First-principles data

Crystal	Symmetry	System	Theory	Result
Pb2MoO5	C2/m, #12	(11-1) surface plane, Pb termination above O	r2SCAN	out-of-plane displacement of outer lead atoms (positive away from the slab centre) 0.10 Å
MnGe2F6	P2_1/c, #14	(010) surface plane, Ge termination above F, F and F	r2SCAN+U	out-of-plane displacement of outer germanium atoms (positive away from the slab centre) 0.09 Å
CsCuUSe3	Cmcm	(100) surface, ending in CsCuUSe3 over CsCuUSe3	r2SCAN+rVV10	out-of-plane displacement of outer copper atoms (positive away from the slab centre) -0.61 Å; out-of-plane displacement of outer cesium atoms (positive away from the slab centre) 0.21 Å; out-of-plane displacement of outer uranium atoms (positive away from the slab centre) -0.25 Å
Rb3Cu2Cl7	Ccce, #68	(110) surface plane, Cl (out of RbCl2) termination above RbCl (out of RbCl2) and Cl	r2SCAN+rVV10	out-of-plane displacement of outer chlorine atoms (positive away from the slab centre) -0.01 Å
Sc3N2	P-3m1, #164	(10-11) surface plane, Sc termination above N	r2SCAN	out-of-plane displacement of outer scandium atoms (positive away from the slab centre) -0.06 Å
HfVF6	Fm-3m	(100) surface, ending in half a plane of F over HfVF4, 2 F and HfVF4	r2SCAN+U	out-of-plane displacement of outer fluorine atoms (positive away from the slab centre) -0.01 Å
Y3AlO6	Cmc2_1, #36	(010) surface plane, 2 O termination above O	r2SCAN	out-of-plane displacement of outer oxygen atoms (positive away from the slab centre) -0.39 Å
Sr2PtSn2	C2/m, #12	(001) surface plane, SrSn termination above Sr	r2SCAN	out-of-plane displacement of outer tin atoms (positive away from the slab centre) -0.06 Å; out-of-plane displacement of outer strontium atoms (positive away from the slab centre) 0.11 Å